TaMnFeSn (F-43m), (110) surface, 6.4 Å film | r2SCAN | mean distance to the nearest neighbour: 2.616 Å | distance between the film's outermost nuclei: 5.076 Å | shortest distance between two atoms: 2.581 Å
YGa3 (R-3m), Cd substituting for Ga (12-fold site), 1 in 36 | PBEsol | density of states within about 0.4 eV of the Fermi level: 0.316 states/eV per atom
UPdSb2 (P4/nmm), neutral Pd interstitial, 32-atom cell, from the pure elements | rVV10 (remark: doubtful: it includes the strain energy of another functional's geometry) | defect formation energy: 0.46 eV
Sr2Ca (I4/mmm), (110) surface, 8.7 Å film | HSE12 (remark: doubtful: it includes the strain energy of another functional's geometry) | surface energy: 0.36 J/m2
monoclinic Ba5Mg2Sr5 (C2/m), point defect Sc_Sr (13-fold site), 1 out of 15 | WC (remark: doubtful: it includes the strain energy of another functional's geometry) | substitution energy: 0.74 eV
orthorhombic InRh3 (100) surface (Pmmn), 4.5 Å slab | HSE06 | density of states within about 0.2 eV of the Fermi level: 0.453 states/eV per atom
rhombohedral As2Au3CsRb2 (R-3m), neutral point defect Va_As, supercell size: 32 atoms | r2SCAN (remark: doubtful) | net spin moment of the cell: 0.250 μB | largest spin moment on one atom: 0.014 μB
tetragonal Al3Hf12Ti (P4/mmm), point defect In_Al (site 1 of 2), 1 out of 6 | PBEsol | density of states within about 0.4 eV of the Fermi level: 0.987 states/eV per atom
orthorhombic MnScSi (Pnma) | MACE-MPA-0 (machine-learned potential) | bulk modulus: 88 GPa
hexagonal Ga3Pd2RhY3 (P-62m) | MACE-MPA-0 (machine-learned potential) | elastic constant C44: 52.09 GPa | Poisson's ratio (Hill average): 0.348 | longitudinal speed of sound in a polycrystal: 4.225 km/s | transverse speed of sound in a polycrystal: 2.038 km/s | elastic Debye temperature: 251.3 K
tetragonal CdHg2S3 (100) surface (I-4m2), 4.1 Å slab | HISS+SOC | ionization energy: 6.50 eV
MgCdZn6S8 (P-42m), neutral S vacancy (next to 1 Mg and 3 Zn), 32-atom cell | r2SCAN | mean outward shift of the defect site's first shell of neighbours: -0.190 Å | largest shift of a host atom: 0.694 Å